Ba₄Se₂IBr (P2/m), sulfur substituting for selenium (S_Se) (site 2 of 2), site fraction 1/8 by DFT-PBEsol -> near-Fermi-level density of states (DOS, window half-width ≈ 0.4 eV) 0.432 states/eV per atom
InGa₂BAs₄(010) surface (Cm), 3.9 Å slab by DFT-PBEsol -> calculated Eg 1.3 eV